Calculated properties

Task: estimate the RPBE result for the Σ5 (210)[001] symmetric tilt grain boundary in rock-salt ZrN (remark: not checked against measurements).
Answer: grain boundary energy 1.595 J/m²

Q: What does HSE06 hybrid DFT give for the (012) twin boundary in monoclinic HfO2 (remark: not checked against measurements; a lower structure may exist; may depend on the cell's size; the boundary is a wide layer)?
A: The grain boundary energy is 1.518 J/m².